First-principles data

With r2SCAN+rVV10, we obtain for Ni$_2$VTe$_6$ (No. 12) a DOS near E$_F$ (about ±0.2 eV) of 0.296 states/eV per atom, a spin polarization around the Fermi energy of 22.82 % and a maximum local spin moment of 1.973 μB. With r2SCAN, we obtain for alpha-Pd$_3$Nb (at 4 gigapascals) a DOS near E$_F$ (about ±0.2 eV) of 0.445 states/eV per atom and a mean Fermi velocity ⟨v$_F$⟩ of 4.801 10⁵ m/s.